First-principles data

r²SCAN, of the electrons alone, at long wavelengths run on KBaTiNbO6 (Pm, no. 6) finished: birefringence = 0.130, real part of the refractive index = 2.259
r²SCAN+U, of the electrons alone, at long wavelengths run on Na3Li2Cu3Ti4O12 (P-62m, no. 189) finished: birefringence = 0.298, real part of the refractive index = 2.222
r²SCAN, of the electrons alone, at long wavelengths run on Na5(CN2)2(N3) (I4/mmm, no. 139) finished: birefringence = 0.030, real part of the refractive index = 1.641
r²SCANh, of the electrons alone, at long wavelengths run on NdTiTaO6 (Pna21) finished: birefringence = 0.122, real part of the refractive index = 2.207